Computed values

Q: What does DFT-r2SCAN give for ZnInAlGeSb4(312) (space group I-4, No. 82) (remark: may be polar)?
A: The surface energy per unit area is 0.64 J m⁻².